Calculated properties

When a surface Ir atom (bonded to 9 Ir, and to C of the adsorbate; 1.1 Å below the adsorbate-free surface's top heavy atom; one of 2 alike) beside reacted W(CO)6 (split into C4O4W (on Ir and O) and 2 × CO (on Ir)) on p(2×2)-O/Ir(111) (0.25 ML, fcc hollow) (coverage 0.98 per nm²) is calculated with PBEsol ΔSCF on r2SCAN+rVV10 geometries (remark: its lab check passed, but had no case like this; other products may be lower), the binding energy of the Ir 4f7/2 photoemission line (zero at the Fermi level, calibrated using one measured line) is 60.96 eV and the Ir 4f7/2 CLS relative to the substrate component is 0.15 eV.